Calculations on the decomposition of adsorbed Al(N(CH3)2)Br to surface-bound Al(N(CH3)2) and an adsorbed bromine atom on the Al/Sc-terminated (111) surface of Al3Sc with optB88-vdW//rev-vdW-DF2 (remark: the same calculation in rev-vdW-DF2 missed its lab check) yield an intrinsic activation energy of the surface step, from the adsorbed reactant of 0.41 eV.

Calculations on surface decomposition of SiH3CH3* to SiH2CH3* + H* on the Si termination of Mo3Si(110) with optB88-vdW//rev-vdW-DF2 (remark: the same calculation in rev-vdW-DF2 missed its lab check) yield an intrinsic activation energy of the surface step, from the adsorbed reactant of 0.38 eV and an apparent activation energy relative to the gas-phase reactant of -0.92 eV.

With optB88-vdW//rev-vdW-DF2, we obtain for NH* → H* + N* on Al-terminated RuAl(100) (remark: the same calculation in rev-vdW-DF2 missed its lab check) an intrinsic activation energy of the surface step, from the adsorbed reactant of 1.64 eV.

Calculations on the reaction Ti(C6H6)* → Ti* + C6H6* on Si-terminated C54-TiSi2(111) with rev-vdW-DF2 (remark: this method missed its lab check; only an estimate, as no saddle converged) yield an intrinsic activation energy of the surface step, from the adsorbed reactant of 1.53 eV.

With optB88-vdW//rev-vdW-DF2, we obtain for the reaction SiHN(C(CH3)(NCH(CH3)2))(CH(CH3)2)* → iPr-amd* + SiH* on Co(0001) (iPr-amd: N,N'-diisopropylacetamidinate) (remark: the same calculation in rev-vdW-DF2 missed its lab check) an intrinsic activation energy of the surface step, from the adsorbed reactant of 0.35 eV.

With r²SCAN+rVV10//rev-vdW-DF2, we obtain for SiCl2CH3* → CH3* + SiCl2* on Ni(111) (remark: the same calculation in rev-vdW-DF2 missed its lab check) an intrinsic activation energy of the surface step, from the adsorbed reactant of 0.83 eV.

With rev-vdW-DF2, we obtain for Al(N(CH3)2)2I* decomposition to Al(N(CH3)2)2* + I* on the Al termination of Al3Ta(110) (remark: this method missed its lab check; the top lies below the separated reactants or products) an intrinsic activation energy of the surface step, from the adsorbed reactant of 0.45 eV and an apparent activation energy relative to the gas-phase reactant of -2.77 eV.

Calculations on the reaction H2O* → OH* + H* on Ir(111) precovered with 5.8 O per nm² (1.03 nm² cell) with r²SCAN+rVV10//rev-vdW-DF2 (remark: the same calculation in rev-vdW-DF2 missed its lab check on clean surfaces' barriers) yield an intrinsic activation energy of the surface step, from the adsorbed reactant of 1.15 eV, an activation energy of the reverse reaction from the separately adsorbed products of 0.68 eV and a change in apparent activation energy relative to the clean surface, both measured from the gas phase of 0.00 eV.

With RPBE//rev-vdW-DF2, we obtain for the reaction cyclo[CH2CH2CH2CH2CH2]* → cyclo[CH2CH2CH2CH2CH]* + H* on Si-terminated MnP-type RhSi(011) (axes b < a < c) (remark: the reactant is unbound in this method, so this means little) an intrinsic activation energy of the surface step, from the adsorbed reactant of 1.22 eV.

With RPBE//rev-vdW-DF2, we obtain for the elementary step cyclo[C(CH2)CHCHCHCH]* → cyclo[C(CH2)CCHCHCH]* + H* on the Pt(111) surface an intrinsic activation energy of the surface step, from the adsorbed reactant of 1.59 eV and an apparent activation energy relative to the gas-phase reactant of 0.06 eV.

With rev-vdW-DF2, we obtain for the reaction Nb(CH3O)3* → Nb(CH3O)2* + CH3O* on Si-terminated NbSi2(10-12) (remark: this method missed its lab check; the surface itself rearranges) an intrinsic activation energy of the surface step, from the adsorbed reactant of 0.28 eV.

With optB88-vdW//rev-vdW-DF2, we obtain for the dissociation of SiH2N(C(CH3)(NCH3))(CH3)* into Me-amd* and SiH2* on Si-terminated CoSi2(111) (Me-amd: N,N'-dimethylacetamidinate) (remark: the same calculation in rev-vdW-DF2 missed its lab check) an intrinsic activation energy of the surface step, from the adsorbed reactant of 0.81 eV.

Calculations on the surface reaction C2H5_ads → CH3CH_ads + H_ads on Ti5Si3(0001), Si/Ti termination with RPBE//rev-vdW-DF2 (remark: its magnetic state may differ from rev-vdW-DF2's; the program warned about an electronic state; the barrier may be too low, as DFT didn't follow the whole path) yield an intrinsic activation energy of the surface step, from the adsorbed reactant of 1.10 eV.

Calculations on the reaction Ru(EtCp)(dmpd)* → Ru(CH3C(CH)CHC(CH2)CH3)(EtCp)* + H* on Ru(0001) precovered with 0.6 dmpd per nm² (1.59 nm² cell, dmpd: 2,4-dimethylpentadienyl) with optB88-vdW//rev-vdW-DF2 (remark: the same calculation in rev-vdW-DF2 missed its lab check on clean surfaces' barriers) yield an intrinsic activation energy of the surface step, from the adsorbed reactant of 0.67 eV.

Calculations on Mo(OH)Cl4* → MoCl4* + OH* on the Si-terminated (10-11) surface of hexagonal MoSi2 with r²SCAN+rVV10//rev-vdW-DF2 (remark: the same calculation in rev-vdW-DF2 missed its lab check; the surface itself rearranges) yield an intrinsic activation energy of the surface step, from the adsorbed reactant of 0.77 eV.

Calculations on the reaction SiN* → N* + Si* on Si-terminated PtSi(011) (axes b < a < c) with rev-vdW-DF2 (remark: this method missed its lab check; the surface itself rearranges) yield an intrinsic activation energy of the surface step, from the adsorbed reactant of 1.35 eV.